* tetragonal Al2InTi3 (P4/mmm, #123), niobium atom occupying a titanium lattice site (next to 8 Al and 4 Ti), site fraction 1/12: PET-OMAD-S (machine-learned potential) substitution energy 0.2 eV
* cubic IrNb3 (Pm-3n, #223), gallium atom occupying an iridium lattice site, site fraction 1/8: DFT-r2SCAN substitution energy 1.0 eV
* monoclinic Al2FeLiO6 (C2/m, #12), manganese atom occupying an iron lattice site, site fraction 1/5: DFT-HSE06 (remark: not the ground state; doubtful: two programs disagree under PBEsol) substitution energy -0.3 eV
* rhombohedral ZnCd3Se3Te (R3m, #160), chlorine atom occupying a tellurium lattice site, site fraction 1/4: WC (remark: doubtful: it includes the strain energy of another functional's geometry) substitution energy 0.0 eV